DFT results

## H2Na2O7P2 (Fddd)
DFT (r2SCAN) results
ΔE(VB1–VB2): 0.00 eV